When HgGaSbTe (R3m) is calculated with r²SCAN+rVV10, the states at Fermi level with spin-orbit coupling is 0.00 per eV per atom.